First-principles data

AlGa<sub>3</sub>N<sub>3</sub>As [P3m1], +2.4% shear strain between [1-100] and [11-20]
functional: PBEsol
near-Fermi-level density of states (DOS, window half-width ≈ 0.2 eV): 0.139 states/eV per atom
ΔE vs. the undeformed cell: 2.081 meV atom⁻¹
shear stress τ: 1.965 GPa